First-principles data

Co diffusing interstitially in wurtzite beryllia (neutral charge state, unpaired electrons: 1) was studied in HSE06, where its ΔEm for migration in the (0 0 1) plane equals 0.41 eV.

Within RPA+ on HSE06's orbitals, F diffusing interstitially in zinc(II) oxide (1- charge state) (remark: this method missed its lab check) is found to have a ΔEm for migration in the (0 0 1) plane of 0.85 eV.

Sn diffusing interstitially in polar orthorhombic hafnia (neutral charge state) was studied in HSE06 (remark: this method missed its lab check), where its migration barrier along [1 0 0] equals 1.54 eV.

Within r2SCAN, H migration by the interstitial mechanism in Al2O3 in C2/m (θ-phase, charge -1) is found to have a migration barrier along [0 1 0] of 1.33 eV, an upper bound on the migration barrier in the (0 0 1) plane of 1.72 eV and an upper-bound estimate of the three-dimensional migration energy barrier of 2.19 eV.

Within HSE06, Br migration by the interstitial mechanism in GaAs (zinc-blende, charge -1) (remark: not checked against measurements) is found to have a 3D migration barrier of 0.84 eV.

Within RPA+ on r2SCAN's orbitals, Ge diffusing interstitially in gallium(III) phosphide (neutral charge state) is found to have a 3D migration barrier of 0.90 eV.

Zr diffusing interstitially in bulk 2H-molybdenum disulphide (neutral charge state) was studied in r2SCAN (remark: In r2SCAN a form with the displaced host atom further from the guest, or the host further rearranged, lies up to 0.3 eV below the lowest compact form), where its ΔEm for migration in the (0 0 1) plane equals 1.06 eV and its upper-bound estimate of the three-dimensional migration energy barrier equals 2.38 eV.

Migration of the Cl_O–V_O pair in garnet Y3Al5O12 (3+ charge state) was studied in r2SCAN, where its 3D migration barrier equals 2.31 eV and its highest transition-state energy among solute hops equals 1.82 eV.

Ga diffusing interstitially in 3C-silicon carbide (3+ charge state) was studied in r2SCAN (remark: this method missed its lab check), where its 3D migration barrier equals 2.74 eV.

Within r2SCAN on a learned potential's paths, N vacancy hopping in aluminum nitride (ion charge: -3, path: the easiest) is found to have a diffusion barrier of 3.04 eV.

Within r2SCAN, Cl diffusing interstitially in hexagonal boron nitride (1+ charge state) (remark: The lowest form's or the saddle's largest moves, in the smaller cell and then in HSE06, add up to over 0.8 Å, so HSE06's value is less sure) is found to have a ΔEm for migration in the (0 0 1) plane of 0.11 eV.

Migration of the N_O–V_O pair in rutile germania (1+ charge state) was studied in RPA+ on r2SCAN's orbitals (remark: this method missed its lab check), where its 3D migration barrier equals 2.55 eV.

Within r2SCAN, Cu diffusing interstitially in zinc telluride (1+ charge state) is found to have a 3D migration barrier of 0.27 eV.

Within r2SCAN, H diffusing interstitially in monoclinic zirconium dioxide (1+ charge state) (remark: this method missed its lab check) is found to have a ΔEm for migration in the (1 0 0) plane of 0.48 eV.

B diffusing interstitially in zinc(II) selenide (3+ charge state) was studied in RPA+ on r2SCAN's orbitals (remark: this method missed its lab check), where its 3D migration barrier equals 1.04 eV.

Within r2SCAN, Fe diffusing interstitially in gallium(III) nitride (2+ charge state, unpaired electrons: 4) (remark: this method missed its lab check) is found to have a ΔEm for migration in the (0 0 1) plane of 0.98 eV.

O vacancy hopping in bixbyite scandia (2+ charge state) was studied in RPA+ on HSE06's orbitals (remark: not checked against measurements), where its migration energy for a next-nearest-neighbour jump of 2.74 Å equals 1.30 eV.

Within r2SCAN, Hf diffusing interstitially in magnesia (4+ charge state) (remark: 1 of the search's elastic bands or relaxations gave no result, which could hide a lower path; r2SCAN's barrier changed by +1.18 eV from the smaller supercell to the larger, so it may not be converged in the cell's size; In r2SCAN another form that isn't compact lies up to 0.4 eV below the one that the barrier counts from) is found to have a 3D migration barrier of 3.96 eV.

Within RPA+ on HSE06's orbitals, Li migration by the vacancy mechanism in ZnS (zinc-blende, on Zn's site, paired with a vacancy of Zn, charge -3) (remark: The guest and the vacancy have formal charges of one sign, so they may repel, and be kept together only by the definition; this method missed its lab check) is found to have a 3D migration barrier of 1.15 eV.

Within CCSD(T) embedded in RPA+, Si diffusing interstitially in anatase titania (4+ charge state) (remark: this method missed its lab check) is found to have a 3D migration barrier of 1.76 eV.

Within RPA+ on HSE06's orbitals, F vacancy hopping in orthorhombic yttrium trifluoride (1+ charge state) (remark: not checked against measurements) is found to have a migration energy for a next-nearest-neighbour jump of 2.56 Å of 0.19 eV.

Within RPA+ on HSE06's orbitals, Cu migration by the interstitial mechanism in CdTe (zinc-blende, charge +1) (remark: this method missed its lab check) is found to have a 3D migration barrier of 0.44 eV.

Within RPA+ on r2SCAN's orbitals, Al diffusing interstitially in β-silicon nitride (1+ charge state) (remark: this method missed its lab check) is found to have a migration barrier along [0 0 1] of 0.44 eV.

Al vacancy hopping in Al2SbAs in P-4m2 (ion charge: 3, path: the easiest) was studied in HSE06 on a learned potential's paths, where its diffusion barrier equals 1.29 eV.